Calculated properties

formula, space group, theory, conduction-band effective mass [m_e]
WS3, P4/ncc, revTPSS, 0.67